Computed values

* adsorbate-free Mo(110), surface Mo atom (bonded to H and 10 Mo; level with the adsorbate-free surface's top heavy atom; one of 3 alike) beside reacted trisilylamine (split into H7NSi3 (on Mo) and 2 × H (on Mo)), coverage 0.89 × 10¹⁴ cm⁻²: PBEsol ΔSCF on r2SCAN+rVV10 geometries (remark: its lab check passed, but had no case like this; other products may be lower) Fermi-referenced Mo 3d5/2 XPS binding energy calibrated to a single measured peak 227.71 eV, ΔBE(Mo 3d5/2) vs. the substrate peak -0.19 eV